According to r2SCAN meta-GGA, an additional tungsten atom in the amorphous LaAlO3 matrix (charge +1, mean over cells' lowest sites) (remark: this method missed its lab check; a learned potential made the glass) has a distance from W to its nearest neighbor of 1.98 Å.
At the DFT (PBEsol) level, W_Zr at the prismatic ⟨a⟩ edge dislocation in Zr [P6_3/mmc] (Burgers vector 1/3⟨11-20⟩, line along [0001], glide plane (1-100), one defect per 10.2 Å of line) shows a d_NN(W) at the dislocation core of 2.66 Å, a q_Löwdin(W) at the dislocation core of -0.01 e, a core-centre distance of the minimum-energy site of 1.6 Å and an excess Voronoi volume of its most stable site in the clean dislocation core of -4.2 %.